DFT results

Within r2SCAN, orthorhombic Hf2CrIn intermetallic (space group Cmmm, #65) is found to have a density of states within about 0.4 eV of the Fermi level of 0.622 states/eV per atom.
Within optB88-vdW, tetragonal Ag2AlBS4 (space group I-4, #82) is found to have a hole mass (harmonic mean over directions) of 0.917 m_e.
WTiV2C4 (space group Pmm2) was studied in r2SCAN, where its energy of formation equals -0.20 eV/atom.
Within PBEsol, In4SbAsBi2 (space group I-4) is found to have a volume of 34.4 Å³/atom.
monoclinic Be2Zn2SeS3 (space group Cm, #8) was studied in r2SCAN, where its density equals 3.826 g/cm³, its mean distance to the nearest neighbour equals 2.182 Å, its lattice constant a equals 12.17 Å, its lattice constant b equals 3.667 Å, its lattice constant c equals 6.385 Å and its β of the conventional cell equals 99.40 °.
Hg4Se3Te (space group R3m) (-1.2% biaxial strain in the (11-20) plane) was studied in r2SCAN, where its energy relative to the unstrained cell equals 1.853 meV/atom and its mean in-plane stress, positive in tension equals -0.819 GPa.
Within SevenNet-l3i5 (machine-learned potential), hexagonal SrCaOTe (space group P63mc, #186) is found to have an elastic constant C44 of 18.16 GPa, a Poisson's ratio (Hill average) of 0.341, a longitudinal speed of sound in a polycrystal of 3.945 km/s, a transverse speed of sound in a polycrystal of 1.940 km/s and an elastic Debye temperature of 211.4 K.
Within PET-OMat-S+D3(BJ) (machine-learned potential), ScGeTe3 (space group P-31m) is found to have a shear modulus (Hill average) of 18.33 GPa, a Young's modulus (Hill average) of 45.09 GPa, an elastic constant C11 of 78.47 GPa, an elastic constant C12 of 16.34 GPa, an elastic constant C13 of 11.47 GPa and an elastic constant C33 of 34.68 GPa.